First-principles data

Q: What does HSE06-D3(BJ)//r2SCAN+rVV10 with a CCSD(T) cluster correction give for the reaction O-SiH(NMe2)2* + NH2 → O-Si(NMe2)2* + NH3 (hydrogen abstraction by a radical; following O-H* + SiH(NMe2)3 → O-SiH(NMe2)2* + HNMe2; the grafted Si is bonded to one O of the surface) on low-cristobalite SiO2(101) carrying 4.9 single (Q³) SiOH groups per 100 Å² (cell area 1.63 nm²) (remark: not checked against measurements; no other adsorption site was searched)?
A: The adsorption energy E_ads of the reactant (negative = exothermic) is -0.28 eV.

Task: estimate the RPBE//r2SCAN+rVV10 result for the reaction N-AlMe(OiPr)* + NH3 → N-Al(NH2)(OiPr)* + CH4 (co-reactant's ligand exchange; following N-H* + AlMe2(OiPr) → N-AlMe(OiPr)* + CH4; the grafted Al is bonded to one N and two NH2 of the surface) on β-Si3N4(0001) surface with 6.0 NH2/nm² and 6.0 NH/nm² (1.50 nm² supercell) (remark: not checked against measurements).
Answer: E_ads before reaction (negative = bound) -0.06 eV, reaction energy from separated reactants to separated products -0.86 eV, reaction energy to the adsorbed product state, referenced to the separated reactants, before desorption -0.77 eV and desorption energy of the gaseous product -0.09 eV